Computed values

compound  space group  system  theory  remark  result
BaSc2F8  C2/m  electrons  HSE06 + spin-orbit coupling  The electrons are so heavy that they may hop rather than move in bands, which the calculation assumes  absolute Seebeck coefficient S(T = 600 K) at doping level N = 1e+18 cm⁻³ -820 uV/K; absolute Seebeck coefficient S(T = 600 K) at doping level N = 1e+19 cm⁻³ -621 uV/K; absolute Seebeck coefficient S(T = 600 K) at doping level N = 1e+20 cm⁻³ -423 uV/K; absolute Seebeck coefficient S(T = 600 K) at doping level N = 1e+21 cm⁻³ -225 uV/K
CaSc2S4  Pnma, No. 62  negative charge carriers (e⁻)  HSE06 + spin-orbit coupling  -  absolute Seebeck coefficient S(T = 600 K) at doping level N = 1e+18 cm⁻³ -544 uV/K; absolute Seebeck coefficient S(T = 600 K) at doping level N = 1e+19 cm⁻³ -348 uV/K; absolute Seebeck coefficient S(T = 600 K) at doping level N = 1e+20 cm⁻³ -165 uV/K; absolute Seebeck coefficient S(T = 600 K) at doping level N = 1e+21 cm⁻³ -68 uV/K
CaMgP2Se6  R3, No. 146  holes in the valence band  r2SCAN + spin-orbit coupling  -  absolute Seebeck coefficient S(T = 600 K) at doping level N = 1e+18 cm⁻³ 732 uV/K; absolute Seebeck coefficient S(T = 600 K) at doping level N = 1e+19 cm⁻³ 533 uV/K; absolute Seebeck coefficient S(T = 600 K) at doping level N = 1e+20 cm⁻³ 336 uV/K; absolute Seebeck coefficient S(T = 600 K) at doping level N = 1e+21 cm⁻³ 147 uV/K
AgCd2GaSe4  I-42m, No. 121  holes in the valence band  r2SCAN + spin-orbit coupling  The undoped crystal's own electrons and holes change the coefficient by 10 μV/K or more up to 10¹⁸ per cm³ at 900 K, and the second set's often at heavier doping and lower temperature too. Those values hang on the gap, and on giving electrons and holes the same relaxation time. r2SCAN usually makes a gap too narrow. HSE06 gives these bands a gap of 1.39 eV  absolute Seebeck coefficient S(T = 600 K) at doping level N = 1e+18 cm⁻³ 628 uV/K; absolute Seebeck coefficient S(T = 600 K) at doping level N = 1e+19 cm⁻³ 432 uV/K; absolute Seebeck coefficient S(T = 600 K) at doping level N = 1e+20 cm⁻³ 250 uV/K; absolute Seebeck coefficient S(T = 600 K) at doping level N = 1e+21 cm⁻³ 116 uV/K
GeP3 (germanium triphosphide)  R-3m, No. 166  negative charge carriers (e⁻)  HSE06 + spin-orbit coupling  -  absolute Seebeck coefficient S(T = 600 K) at doping level N = 1e+18 cm⁻³ 5 uV/K; absolute Seebeck coefficient S(T = 600 K) at doping level N = 1e+19 cm⁻³ 5 uV/K; absolute Seebeck coefficient S(T = 600 K) at doping level N = 1e+20 cm⁻³ 5 uV/K; absolute Seebeck coefficient S(T = 600 K) at doping level N = 1e+21 cm⁻³ 7 uV/K
Sr7Zr(BO3)6  R-3  holes  r2SCAN + spin-orbit coupling  The holes are so heavy that they may hop rather than move in bands, which the calculation assumes  absolute Seebeck coefficient S(T = 600 K) at doping level N = 1e+18 cm⁻³ 813 uV/K; absolute Seebeck coefficient S(T = 600 K) at doping level N = 1e+19 cm⁻³ 614 uV/K; absolute Seebeck coefficient S(T = 600 K) at doping level N = 1e+20 cm⁻³ 416 uV/K; absolute Seebeck coefficient S(T = 600 K) at doping level N = 1e+21 cm⁻³ 217 uV/K
LiBaB3S6  Cc, No. 9  negative charge carriers (e⁻)  HSE06 + spin-orbit coupling  -  absolute Seebeck coefficient S(T = 600 K) at doping level N = 1e+18 cm⁻³ -714 uV/K; absolute Seebeck coefficient S(T = 600 K) at doping level N = 1e+19 cm⁻³ -516 uV/K; absolute Seebeck coefficient S(T = 600 K) at doping level N = 1e+20 cm⁻³ -317 uV/K; absolute Seebeck coefficient S(T = 600 K) at doping level N = 1e+21 cm⁻³ -116 uV/K
CaYCuSe3  Cmcm  electrons  r2SCAN + spin-orbit coupling  -  absolute Seebeck coefficient S(T = 600 K) at doping level N = 1e+18 cm⁻³ -565 uV/K; absolute Seebeck coefficient S(T = 600 K) at doping level N = 1e+19 cm⁻³ -368 uV/K; absolute Seebeck coefficient S(T = 600 K) at doping level N = 1e+20 cm⁻³ -180 uV/K; absolute Seebeck coefficient S(T = 600 K) at doping level N = 1e+21 cm⁻³ -53 uV/K
GeRuS  Pmn21  holes  r2SCAN + spin-orbit coupling  The undoped crystal's own electrons and holes change the coefficient by 10 μV/K or more up to 10¹⁸ per cm³ at 600 K and up to 10¹⁹ at 900 K, and the second set's often at heavier doping and lower temperature too. Those values, of which some even have their sign reversed, hang on the gap, and on giving electrons and holes the same relaxation time. r2SCAN usually makes a gap too narrow. HSE06 gives these bands a gap of 1.34 eV  absolute Seebeck coefficient S(T = 600 K) at doping level N = 1e+18 cm⁻³ 591 uV/K; absolute Seebeck coefficient S(T = 600 K) at doping level N = 1e+19 cm⁻³ 473 uV/K; absolute Seebeck coefficient S(T = 600 K) at doping level N = 1e+20 cm⁻³ 282 uV/K; absolute Seebeck coefficient S(T = 600 K) at doping level N = 1e+21 cm⁻³ 117 uV/K
Zn4B6O12Se  I-43m  electrons  HSE06 + spin-orbit coupling  -  absolute Seebeck coefficient S(T = 600 K) at doping level N = 1e+18 cm⁻³ -490 uV/K; absolute Seebeck coefficient S(T = 600 K) at doping level N = 1e+19 cm⁻³ -295 uV/K; absolute Seebeck coefficient S(T = 600 K) at doping level N = 1e+20 cm⁻³ -122 uV/K
BaLaGaO4  P212121  holes  r2SCAN + spin-orbit coupling  -  absolute Seebeck coefficient S(T = 600 K) at doping level N = 1e+18 cm⁻³ 778 uV/K; absolute Seebeck coefficient S(T = 600 K) at doping level N = 1e+19 cm⁻³ 580 uV/K; absolute Seebeck coefficient S(T = 600 K) at doping level N = 1e+20 cm⁻³ 383 uV/K; absolute Seebeck coefficient S(T = 600 K) at doping level N = 1e+21 cm⁻³ 194 uV/K
Ca4GeS5  I4  holes  r2SCAN + spin-orbit coupling  -  absolute Seebeck coefficient S(T = 600 K) at doping level N = 1e+18 cm⁻³ 686 uV/K; absolute Seebeck coefficient S(T = 600 K) at doping level N = 1e+19 cm⁻³ 488 uV/K; absolute Seebeck coefficient S(T = 600 K) at doping level N = 1e+20 cm⁻³ 289 uV/K; absolute Seebeck coefficient S(T = 600 K) at doping level N = 1e+21 cm⁻³ 84 uV/K